Simulation summary

otherwise clean Ge(001)-(2×1) surface, reaction SH* → S* + H* (decomposition of an adsorbed fragment; the group's H moves to a surface Ge atom that is two bonds from its site, and its S atom bonds to a surface Ge atom that is bonded to its site) at the two atoms of one dimer (Ge-SH and Ge-H), surface supercell of 2.56 nm² by r²SCAN+rVV10 (remark: this method missed its lab check on barriers; may be too high, as neighbouring dimers tilt alike at a saddle) => energy barrier 1.11 eV, Ea,rev 1.11 eV
isolated Re atom on defective free-standing ML 1T-SnS2 (one V_S, upper S sublayer) by r²SCAN+rVV10 (remark: this method missed its lab check) => saddle-point energy for passing through, measured from the free-atom limit -4.09 eV, transition-state energy of through-layer migration, bulk rhenium as reference 3.87 eV, energy change from an adatom on the pristine sheet to the transition state for crossing the sheet 0.63 eV
orthorhombic Hf0.5Zr0.5O2(100) on amorphous SiO2, O atom (bonded to 1 Zr at 2.05 Å, 2 Hf at 2.08 to 2.20 Å and 1 La at 2.73 Å; bonded to the added La; 2.8 Å into the orthorhombic Hf0.5Zr0.5O2 from the interface) at an O vacancy with 2 La in place of Zr and Hf beside it (charge 0; 0.8 Å into the orthorhombic Hf0.5Zr0.5O2 from the interface) in a stack by HSE06 ΔSCF (remark: atoms' shifts narrowly missed their lab check; one small model of the interface; the alloy is an ordered stand-in) => ΔEB(O 1s) relative to the mean defect-free o-Hf0.5Zr0.5O2 line -0.24 eV
galena (PbS) (space group Fm-3m), Mo on Pb's site by HSE06 (remark: a further charge may be stable; this method missed its lab check) => highest thermodynamically stable charge state 1 e, lowest charge state that is stable 0.00 e
(0001)-oriented β-Si3N4 with 6.0 NH2 and 6.0 NH surface species per nm², band of the bend of CH bonded to two C (the 6th highest in wavenumber of 9 such; one mode per cell) at the reacting site after the step N-H* + SiPh(OMe)3 → N-SiPh(OMe)2* + MeOH, simulation cell of 1.5 nm² by r²SCAN+rVV10 (remark: not checked against measurements; the product may have lower forms) => absolute IR intensity A per cell (E-field perpendicular to the surface) 0.2 km/mol
GaN, In(Ga)-V(N) pair, charge 0, spin 1/2, about Cs symmetry, nucleus: Ga with 4 N at 1.93 to 1.95 Å, 3.14 Å from the atom with the most spin by HSE06 (remark: the isotropic part lacks core polarization) => smallest-magnitude principal value of the ⁶⁹Ga hyperfine tensor 67.2 MHz, intermediate-magnitude principal value of the ⁶⁹Ga hyperfine tensor 67.4 MHz, largest-magnitude principal value of the ⁶⁹Ga hyperfine tensor 82.1 MHz
(001)-oriented polar orthorhombic ZrO2 (space group Pca2_1) between short-circuited (110)-oriented molybdenum electrodes, 8 cation planes thick, bcc Mo strained to fit the film, abrupt single-domain model, polarization counted from cubic fluorite, with 1/2 O removed for each outermost cation at its top interface by r²SCAN+rVV10 (remark: not checked against measurements) => Δ[(φn,top + φn,bottom)/2] between polarization states (up − down) -0.16 eV, areal energy difference ΔE/A (polarised up minus polarised down) 0.09 J m-2, first-order offset voltage applied to the top electrode to make Pup and P_down equally stable -0.09 V
amorphous In-Zn-O with In:Zn = 5:1, O atom (bonded to 3 In and 1 Zn; 3.97 Å from the defect) at an O vacancy holding one H (charge +1; as H on metal; the missing O was bonded to 4 In; nearest metals In at 2.0 Å, In at 2.3 Å, In at 2.5 Å, In at 2.9 Å and Zn at 3.4 Å) by HSE06 on r²SCAN geometries (remark: such values missed their lab check; a learned potential made the glass) => nuclear quadrupole coupling constant C_Q of ¹⁷O 1.78 MHz
SiH4* dissociation into SiH3* and H* on the Si-terminated (112) surface of tetragonal MoSi2 with 6.5 preadsorbed Br atoms per nm², A = 1.24 nm² by harmonic transition-state theory on rev-vdW-DF2 (remark: this method missed its lab check on clean surfaces' barriers; the layer has a lower arrangement that the search missed; the surface itself rearranges; the layer rearranges into a higher form than its reference, and a lower one may exist) => log₁₀ of the reaction probability per gas-surface collision at 300 °C, without blocking by the layer -6.3
RuSi (space group Pm-3m), in biaxial tension in (111), equal strains in the plane, free along its normal by r²SCAN (remark: past the first instability in r2SCAN) => elastic strain energy per atom under a biaxial strain of 6% 90.2 meV per atom, elastic strain energy per atom under a biaxial strain of 8% 158.7 meV per atom, elastic strain energy per atom under a biaxial strain of 10% 242.7 meV per atom, elastic strain energy per atom under a biaxial strain of 12% 339.2 meV per atom, elastic strain energy per atom under a biaxial strain of 14% 445.5 meV per atom, elastic strain energy per atom under a biaxial strain of 16% 559.2 meV per atom
wurtzite AlN (space group P63mc), Ge on Al's site next to Ti on Al's site, charge -1, spin 1/2, about Cs symmetry, nucleus: Ti with 4 N at 1.88 to 2.20 Å and 1 Ge at 2.62 Å, part of the defect and with the most spin by HSE06 (remark: transition-metal guests' couplings missed their lab check; much of the isotropic part may be the PAW potential's error; the orbital term is left out, and may be large) => ⁴⁷Ti hyperfine matrix eigenvalue with the smallest absolute value 20.6 MHz, ⁴⁷Ti principal hyperfine coupling constant (intermediate in magnitude) 21.9 MHz, principal value of A(⁴⁷Ti) with the largest magnitude 63.7 MHz, core-polarization contribution to the ⁴⁷Ti isotropic hyperfine coupling 50.1 MHz
breaking of the Si-O bond in a cluster model of SiO2, Si(OSiH3)F2-OSiH3, on reaction with HF2⁻ in the aqueous phase, associative pathway, 4 additional explicit waters, etchant concentration 1 mol/L by ωB97M-V/C-PCM//B3LYP-D4 (remark: this method missed its lab check; rough, as its top isn't a saddle) => activation free energy at 25 °C (largest rise from the reactants or any earlier minimum) 33.6 kJ mol⁻¹, log10(k_Eyring/s⁻¹) per bond at 25 °C with 1 mol/L etchant 6.9
HCl on Si-terminated tetragonal WSi2(112) in the presence of preadsorbed oxygen (7.2 × 10¹⁴ atoms/cm²), A = 1.24 nm² by r²SCAN+rVV10//rev-vdW-DF2 (remark: the same calculation in rev-vdW-DF2 missed its lab check on clean surfaces; the surface itself rearranges; the layer rearranges into a lower form than its reference; the layer has a lower arrangement that the search missed; the search may have missed a lower arrangement of the layer; may include a further rebuilding of the surface) => surface binding energy of the adsorbate, Eb (negative if bound) -0.23 eV, adsorption energy penalty vs. the clean surface (positive = weaker binding) 0.05 eV
transition state of the gas-phase protolysis Ni(CH2CHCH2)Cp + PH3 → Ni(PH2)Cp + CH3CHCH2, along the singlet reaction coordinate by ωB97X-D3(BJ) => distance between the Ni and C atoms of the bond being broken 2.05 Å, bond order (Mayer) of the Ni–C bond undergoing cleavage 0.84, distance between the H and P atoms of the bond being broken 1.70 Å, bond order (Mayer) of the H–P bond undergoing cleavage 0.49, r(Ni–P) for the bond being formed 2.12 Å, Mayer bond order of the developing nickel–phosphorus bond 0.93
amorphous Ga-Zn-O with Ga:Zn = 1:1, O atom (neighbours Ga at 1.87 Å (which has 4 O), Zn at 1.90 Å (3 O), Zn at 1.97 Å (4 O), Zn at 2.15 Å (4 O); 2.75 Å from the defect) at an O vacancy (charge +2; the missing O was bonded to 4 Zn; nearest metals Zn at 2.3 Å, Zn at 2.5 Å, Zn at 2.7 Å, Zn at 2.7 Å and Ga at 3.3 Å) by HSE06 on r²SCAN geometries (remark: such values missed their lab check; a learned potential made the glass) => nuclear quadrupole coupling constant C_Q of ¹⁷O 1.43 MHz, electric-field-gradient (EFG) asymmetry η 0.12
a single Mo adatom on graphene under 1.5% of biaxial tension by r²SCAN+rVV10 (remark: functionals disagree on its spin) => nearest-neighbour distance to C at the saddle point for the most facile hop 2.51 Å, height above the topmost atom of the clean surface at the saddle point of the lowest-barrier hop 2.45 Å, q_Bader(TS), lowest-barrier hop 0.34 e, abs(μ_spin) on the adatom (Hirshfeld, easiest-hop saddle) 5.20 μB
C on Si's site near the interface of nitrided SiO2 on the polar faces of 4H-SiC, 5.8 Å from interface 1 into the 4H-SiC, Si-face (0001) 4H-SiC in contact with nitrided SiO2 by HISS (remark: one site in one model; one charge is only metastable; the same calculation in HSE06 missed its lab check) => +2/+1 trap level above the valence band edge of 4H-SiC -0.35 eV, 0/-1 trap level above the valence band edge of 4H-SiC 3.78 eV, 0/-2 trap level above the valence band edge of 4H-SiC 3.80 eV, -1/-2 trap level above the valence band edge of 4H-SiC 3.82 eV
clean Pt(111), reaction N2H4 → NHNH2* + H* (dissociative adsorption), surface supercell of 1.07 nm² by RPBE//r²SCAN+rVV10 (remark: not checked against measurements; its electronic state is in doubt) => E_ads before reaction (negative = bound) -0.74 eV, product energy referenced to the separated reactants -0.17 eV, E(product, best site found) − E(separated reactants) -0.18 eV
Ti on Ga's site with added H near the interface of amorphous Al2O3 on β-Ga2O3(-201), β-Ga2O3, 2.3 Å from interface 1 by HSE06 (remark: one site in one model; its depth differs with its charge) => net spin moment, q = 0 0.00 μB
complex formation in water (C5H7O2⁻ + [Co(H2O)6]³⁺ ⇌ [Co(C5H7O2)(H2O)4]²⁺ + 2 H2O), ligand, in any protonation state: acetylacetonate by ωB97M-V/C-PCM//B3LYP-D4 with no outer waters (remark: the same calculation in ωB97M-V/SMD missed its lab check) => binding constant expressed as log10 K at 25 °C 43.2
monoclinic InGaZnO4 (space group P2/m), Sn(Ga)-V(Zn) pair, cation-ordered structure, total magnetic moment 1 μB for q = 0 and 0 μB for q = -1 by HSE06 (remark: one charge is never the lowest (negative U); such values missed their lab check) => structural relaxation energy of the q = 0 state from the atomic positions of the q = -1 state 0.79 eV, Huang–Rhys factor in charge state 0, starting from the geometry of charge state -1 22, ħΩ (charge 0, 0/-1 configuration coordinate) 29 meV, structural relaxation energy of the q = -1 state from the atomic positions of the q = 0 state 1.11 eV, Huang–Rhys factor in charge state -1, starting from the geometry of charge state 0 29, ħΩ (charge -1, 0/-1 configuration coordinate) 34 meV
polar orthorhombic Hf0.25Zr0.75O2 with Ti substituting for 3.12% of the cations, fully relaxed Zr24Hf7TiO64 supercell, one special quasi-random structure by PBEsol (remark: not checked against measurements) => isotropic aggregate bulk modulus, (KV + KR)/2 201 GPa, GH 104 GPa
bare monoclinic HfO2(-111), Cl atom (in Cl4Nb; bonded to Nb, and to Hf of the surface; one of 3 alike) of reacted NbCl5 (split into Cl4Nb (on Hf and O) and Cl (on Hf)), coverage 0.76 per nm² by r²SCAN on r²SCAN+rVV10 geometries (remark: other products may be lower) => ground-state q_Bader(Cl) -0.65 e, QTAIM charge of Cl in the presence of the core hole, including the hole's charge 0.03 e, core-hole-induced increase in the adsorbate's Bader electron count (overestimates CT) 0.20, max–min spread in initial-state Cl 2p3/2 chemical shifts among like atoms 0.09 eV
the aqueous cleavage of the Si-Si bond of SiH3-SiH3 (a cluster model of silicon) by HF, 6 further explicit waters, etchant at 1 mol/L, associative path by ωB97M-V/C-PCM//B3LYP-D4 (remark: this method missed its lab check; the change with temperature is unreliable) => log10(k_Eyring/s⁻¹) per bond at 80 °C with 1 mol/L etchant -3.6
elementary step Ta(CH3)(NH3)Cl2(ad) → Ta(NH3)Cl2(ad) + CH3(ad) on ε-TaN(10-11) terminated by N atoms by harmonic transition-state theory on rev-vdW-DF2 (remark: this method missed its lab check on barriers) => log10 of the rate constant of the forward reaction in s⁻¹ at 200 °C 7.3, log10 of the rate constant of the forward reaction in s⁻¹ at 300 °C 8.4, log10 of the rate constant of the forward reaction in s⁻¹ at 400 °C 9.2
rutile (TiO2), Ir(Ti), charge +1, spin 1, about D2h symmetry, nucleus: O with 1 Ir at 1.97 Å and 2 Ti at 1.97 to 1.99 Å, 1.97 Å from the atom with the most spin, mean of 4 alike by r²SCAN on HSE06 geometries (remark: in a test radical the isotropic part was over 25% off the all-electron value) => isotropic hyperfine interaction with the oxygen-17 nucleus -6.14 MHz, ¹⁷O dipolar hyperfine coupling T (A∥ = a_iso + 2T) -7.86 MHz
α-Al2O3, Ag(i), spin state with total moment 1 μB for defect charge 0 and 0 μB for defect charge -1, metastable form of the defect at charge 0 by HSE06 (remark: one charge is never the lowest (negative U); such values missed their lab check) => structural relaxation energy of the q = 0 state from the atomic positions of the q = -1 state 1.87 eV, structural relaxation energy of the q = -1 state from the atomic positions of the q = 0 state 1.72 eV
reaction Hf(CH3O)(MeCp)2N* → Hf(MeCp)2N* + CH3O* on Hf/N-terminated HfN(100) by harmonic transition-state theory on RPBE//rev-vdW-DF2 => log10 of the rate constant of the forward reaction in s⁻¹ at 200 °C 4.3, log10 of the rate constant of the forward reaction in s⁻¹ at 300 °C 6.0, log10 of the rate constant of the forward reaction in s⁻¹ at 400 °C 7.1
Ni2Al3 deposition by thermal ALD with successive exposures of aluminum-terminated Ni2Al3(10-11) to NiCl2, Al(N(CH3)2)3 and H2, doses: 10 Pa for 2 s then 100 Pa for 10 s then 100 Pa for 10 s, with 5 s purges by a mean-field microkinetic model on rev-vdW-DF2 (worse than guessing on published processes) (remark: this model missed its lab check; growth may be false or begin too cold, as the functionals may put it too far downhill; growth from the precursor alone may be false; by-products leave only because the model's crowding weakens their binding; unlimited, CVD-like growth from an endless supply of gas, off the film's composition, with solid C favoured; growth may be false, as a reactant would probably just condense) => net Al growth per cycle at 200 °C 0.00 atoms/nm², net Ni growth per cycle at 200 °C 0.79 atoms/nm²
cubic Ni3Si (space group Pm-3m), Cu(Ni) by r²SCAN => Bader charge on Cu -0.02 e, atomic magnetic moment of copper 0 μB, relaxation volume ΔV_rel 1.1 Å3, nearest Cu–Ni separation 2.44 Å, nearest Cu–Si separation 2.50 Å
second transition state for cleavage of the Si-N bond in the silicon nitride cluster model Si(NH2)2(OH)-N(SiH3)2 by aqueous H2F3⁻, 3 further explicit waters, etchant at 1 mol/L, associative path; at this point: 2 H transfers by B3LYP-D4/C-PCM => Si–N distance to the leaving group 1.751 Å, magnitude of the imaginary frequency ν‡ 509 1/cm
SiMe4 adsorbed on bare InP(110), molecular adsorbate, areal density 0.68 nm⁻² by ωB97M-V//r²SCAN+rVV10 (remark: the same calculation in r2SCAN+rVV10 missed its lab check) => adsorption energy, negative when adsorption is favourable -0.63 eV